According to r2SCAN, Ca2Cu3Zn2 [C2/m] has a reflectance (λ = 450 nm) of 48 %, a reflectance (λ = 550 nm) of 64 %, a reflectance (λ = 633 nm) of 71 % and a reflectance (λ = 650 nm) of 73 %.
At the r2SCAN level, PaTcIn [C2/m] shows a reflectance (λ = 450 nm) of 50 %, a reflectance (λ = 550 nm) of 51 %, a reflectance (λ = 633 nm) of 53 % and a reflectance (λ = 650 nm) of 53 %.
At the r2SCAN level, Hf2IrPd [Cmcm] shows a reflectance (λ = 450 nm) of 41 %, a reflectance (λ = 550 nm) of 47 %, a reflectance (λ = 633 nm) of 52 % and a reflectance (λ = 650 nm) of 52 %.
At the r2SCAN level, ThPa3O8 [R-3m] shows a reflectance (λ = 450 nm) of 9 %, a reflectance (λ = 550 nm) of 6 %, a reflectance (λ = 633 nm) of 10 % and a reflectance (λ = 650 nm) of 12 %.
At the r2SCAN level, Mg3Au4In4 [Immm] shows a reflectance (λ = 450 nm) of 75 %, a reflectance (λ = 550 nm) of 80 %, a reflectance (λ = 633 nm) of 83 % and a reflectance (λ = 650 nm) of 83 %.
According to r2SCAN, BiSc2MoO8 [Cmmm] has a reflectance (λ = 450 nm) of 22 %, a reflectance (λ = 550 nm) of 21 %, a reflectance (λ = 633 nm) of 18 % and a reflectance (λ = 650 nm) of 17 %.
According to r²SCAN+rVV10, La5Sb4Te [Immm] has a reflectance (λ = 450 nm) of 36 %, a reflectance (λ = 550 nm) of 37 %, a reflectance (λ = 633 nm) of 35 % and a reflectance (λ = 650 nm) of 36 %.
According to r2SCAN, LaZn11Ge [C2/m] has a reflectance (λ = 450 nm) of 72 %, a reflectance (λ = 550 nm) of 74 %, a reflectance (λ = 633 nm) of 73 % and a reflectance (λ = 650 nm) of 73 %.
At the r2SCAN level, Y3Mg3IrCuAl [P-6] shows a reflectance (λ = 450 nm) of 55 %, a reflectance (λ = 550 nm) of 60 %, a reflectance (λ = 633 nm) of 62 % and a reflectance (λ = 650 nm) of 61 %.
According to r2SCAN, Y4SbS2 [Cmcm] has a reflectance (λ = 450 nm) of 32 %, a reflectance (λ = 550 nm) of 40 %, a reflectance (λ = 633 nm) of 46 % and a reflectance (λ = 650 nm) of 47 %.
According to r2SCAN, Sc6WTe2 [P-62m] has a reflectance (λ = 450 nm) of 46 %, a reflectance (λ = 550 nm) of 49 %, a reflectance (λ = 633 nm) of 56 % and a reflectance (λ = 650 nm) of 56 %.
At the r2SCAN level, ScRhZn [Cmcm] shows a reflectance (λ = 450 nm) of 42 %, a reflectance (λ = 550 nm) of 48 %, a reflectance (λ = 633 nm) of 52 % and a reflectance (λ = 650 nm) of 52 %.
According to r2SCAN, HfTiSbP [P-3m1] has a reflectance (λ = 450 nm) of 46 %, a reflectance (λ = 550 nm) of 45 %, a reflectance (λ = 633 nm) of 47 % and a reflectance (λ = 650 nm) of 47 %.
According to r²SCAN+rVV10, Rb2TlTeS [P2_1/m] has a reflectance (λ = 450 nm) of 21 %, a reflectance (λ = 550 nm) of 17 %, a reflectance (λ = 633 nm) of 15 % and a reflectance (λ = 650 nm) of 16 %.
At the r2SCAN level, Hf3V8W [P3m1] shows a reflectance (λ = 450 nm) of 62 %, a reflectance (λ = 550 nm) of 62 %, a reflectance (λ = 633 nm) of 63 % and a reflectance (λ = 650 nm) of 63 %.
At the r2SCAN level, Li4MgGa [P6/mmm] shows a reflectance (λ = 450 nm) of 53 %, a reflectance (λ = 550 nm) of 64 %, a reflectance (λ = 633 nm) of 70 % and a reflectance (λ = 650 nm) of 72 %.
According to r2SCAN, Hf2Cu2Sn [P4/mbm] has a reflectance (λ = 450 nm) of 49 %, a reflectance (λ = 550 nm) of 50 %, a reflectance (λ = 633 nm) of 54 % and a reflectance (λ = 650 nm) of 54 %.
According to r2SCAN, MnFeAl [I4mm] has a reflectance (λ = 450 nm) of 46 %, a reflectance (λ = 550 nm) of 49 %, a reflectance (λ = 633 nm) of 53 % and a reflectance (λ = 650 nm) of 53 %.
According to r2SCAN, HfZr2Ni4P4 [Pm] has a reflectance (λ = 450 nm) of 47 %, a reflectance (λ = 550 nm) of 50 %, a reflectance (λ = 633 nm) of 49 % and a reflectance (λ = 650 nm) of 50 %.
At the r2SCAN level, CaGaTeO5 [C2/c] shows a reflectance (λ = 450 nm) of 14 %, a reflectance (λ = 550 nm) of 11 %, a reflectance (λ = 633 nm) of 9 % and a reflectance (λ = 650 nm) of 8 %.
According to r2SCAN, SrAgAuZn [R3m] has a reflectance (λ = 450 nm) of 63 %, a reflectance (λ = 550 nm) of 69 %, a reflectance (λ = 633 nm) of 72 % and a reflectance (λ = 650 nm) of 73 %.
According to r2SCAN, Pt2NiAl [Cmmm] has a reflectance (λ = 450 nm) of 53 %, a reflectance (λ = 550 nm) of 58 %, a reflectance (λ = 633 nm) of 59 % and a reflectance (λ = 650 nm) of 59 %.
At the r2SCAN level, Mg2Ni6BC [Fm-3m] shows a reflectance (λ = 450 nm) of 42 %, a reflectance (λ = 550 nm) of 52 %, a reflectance (λ = 633 nm) of 52 % and a reflectance (λ = 650 nm) of 53 %.
At the r2SCAN level, ScMgGa4 [Immm] shows a reflectance (λ = 450 nm) of 64 %, a reflectance (λ = 550 nm) of 64 %, a reflectance (λ = 633 nm) of 64 % and a reflectance (λ = 650 nm) of 64 %.
According to r2SCAN, Ca2Rh3Al9 [Cmcm] has a reflectance (λ = 450 nm) of 50 %, a reflectance (λ = 550 nm) of 42 %, a reflectance (λ = 633 nm) of 38 % and a reflectance (λ = 650 nm) of 37 %.
At the r2SCAN level, BaAuAl2 [R3m] shows a reflectance (λ = 450 nm) of 43 %, a reflectance (λ = 550 nm) of 41 %, a reflectance (λ = 633 nm) of 40 % and a reflectance (λ = 650 nm) of 42 %.
At the r2SCAN level, MgNi2Zn3 [P6/mmm] shows a reflectance (λ = 450 nm) of 50 %, a reflectance (λ = 550 nm) of 52 %, a reflectance (λ = 633 nm) of 50 % and a reflectance (λ = 650 nm) of 51 %.
According to r2SCAN, Cu2MnInS4 [I-42m] has a reflectance (λ = 450 nm) of 26 %, a reflectance (λ = 550 nm) of 19 %, a reflectance (λ = 633 nm) of 15 % and a reflectance (λ = 650 nm) of 14 %.
At the r2SCAN level, Ni2InGa5 [Immm] shows a reflectance (λ = 450 nm) of 56 %, a reflectance (λ = 550 nm) of 64 %, a reflectance (λ = 633 nm) of 67 % and a reflectance (λ = 650 nm) of 66 %.
According to r2SCAN, Ag2Au6Sb [C2/m] has a reflectance (λ = 450 nm) of 60 %, a reflectance (λ = 550 nm) of 67 %, a reflectance (λ = 633 nm) of 73 % and a reflectance (λ = 650 nm) of 74 %.
According to r2SCAN, Ti10In3Sb3 [P-62m] has a reflectance (λ = 450 nm) of 42 %, a reflectance (λ = 550 nm) of 49 %, a reflectance (λ = 633 nm) of 56 % and a reflectance (λ = 650 nm) of 56 %.
According to r2SCAN, La3NiCu3 [Imm2] has a reflectance (λ = 450 nm) of 51 %, a reflectance (λ = 550 nm) of 58 %, a reflectance (λ = 633 nm) of 61 % and a reflectance (λ = 650 nm) of 62 %.